DFT results

At the HSE06 level, EuHfO6RaZr in #216 shows a theoretical lowest direct bandgap of 2.81 eV and a theoretical fundamental gap including spin–orbit effects of 2.47 eV.

At the r2SCAN+rVV10 level, AgIn3P2Se2 in #115 shows an occupied P 3p band centre relative to the VBM of -3.00 eV, a number of electrons in occupied 4p states per Se atom of 4.7 and an occupied Se 4p band centre relative to the VBM of -2.86 eV.

At the r2SCAN level, GaMnNi2 in #139 shows a mean imaginary part of the interband dielectric function from 800 to 2500 nm of 8.9.

According to r2SCAN+rVV10, I2K8O3 in #12 has a zz component of the I electric-field-gradient tensor in its principal axis system of -3.01 ×10²¹ V/m², an I-site field-gradient asymmetry parameter of 0.31, a magnitude of CQ(I) of 50.1 MHz and a maximum iodine nuclear quadrupole resonance (NQR) frequency of 14.8 MHz.

At the r2SCAN+U level, Cu2(OH)3Cl in P21/c shows a number of electrons in occupied 3d states per Cu atom of 9.2, an occupied Cu 3d band centre relative to the VBM of -3.39 eV, a number of electrons in occupied 2p states per O atom of 5.1, an occupied O 2p band centre relative to the VBM of -3.89 eV, a number of electrons in occupied 1s states per H atom of 0.3 and an occupied H 1s band centre relative to the VBM of -6.27 eV.

According to r2SCAN+rVV10, BaMnSe3Sr in #62 has a number of electrons in occupied 5p states per Ba atom of 6.0, an occupied Ba 5p band centre relative to the VBM of -12.68 eV, a number of electrons in occupied 3d states per Mn atom of 5.4, an occupied Mn 3d band centre relative to the VBM of -2.56 eV, a number of electrons in occupied 4p states per Se atom of 5.3 and an occupied Se 4p band centre relative to the VBM of -2.01 eV.

At the r2SCAN level, O9Os2Ra3 in #166 (remark: With all its spins parallel, the crystal lies 101 meV per spin above this order in r2SCAN, which is far more than in the model. So its spins don't follow the model, and none of these values can be relied on) shows an average osmium spin moment with its induced spin polarisation included of 1.55 μ_B.

According to r2SCAN, Mg3PtSn in #12 has a Mg–Pt nearest-neighbor distance of 2.64 angstrom and a Pt–Sn nearest-neighbor distance of 2.78 angstrom.

According to r2SCAN, AuNbTa in #11 has a Drude plasma frequency of 3.82 eV, a vF,rms of 3.87 ×10⁵ m/s, a product of resistivity and mean free path of 14.1 ×10⁻¹⁶ Ω m², a ħω_p,min of 2.96 eV, a maximum plasma energy ħω_p of 4.61 eV and a resistivity scaling figure of merit ρλ for the best axis of 9.90 ×10⁻¹⁶ Ω m².

According to HSE06, CdF8Ni2Zn in #65 has a theoretical electronic band gap of 5.4 eV.

According to r2SCAN, RhSbTe in #198 has a zz component of the Te electric-field-gradient tensor in its principal axis system of 10.8 ×10²¹ V/m² and a Te-site field-gradient asymmetry parameter of 0.00.

According to r2SCAN, La2NiP2 in #194 has a mean imaginary part of the interband dielectric function from 800 to 2500 nm of 11.

At the r2SCAN level, Ca6AlN5 in P63/mcm shows a bulk modulus of 79 GPa.

At the r2SCAN shifted to the HSE06 gap level, Ga2GeSe4 in #66 shows a n (E ∥ a, λ = 589 nm) of 3.60, a refractive index at 589 nm for light polarized along b of 3.93 and a c-axis refractive index at 589 nm of 4.05.

According to r2SCAN, MnFe5Al6 in Cmmm has a magnetization of 0.036 T and a spin polarisation at the Fermi level of -5 %.

According to r2SCAN+rVV10 shifted to the HSE06 gap, C13H15F5OZn in #2 has a refractive index n (λ → ∞) of 1.62, an electronic dielectric constant of 2.63, an optical constant n at 589 nm of 1.65, an optical birefringence (λ → ∞) of 0.175, a Δn(589 nm) of 0.194 and a νd of 36.